triclinic C20H26Cl4F2N8P4 (P-1, triclinic) by r2SCAN+rVV10 -> C–H nearest-neighbor distance 1.08 Å, C–F nearest-neighbor distance 1.36 Å, nearest-neighbour C–C distance 1.38 Å, C–N nearest-neighbor distance 1.45 Å, P–N nearest-neighbor distance 1.55 Å, P–Cl nearest-neighbor distance 2.04 Å
CeIrGeH (P-6m2) by r2SCAN meta-GGA -> Ir–H nearest-neighbor distance 1.85 Å, Ce–H nearest-neighbor distance 2.55 Å, Ir–Ge nearest-neighbor distance 2.55 Å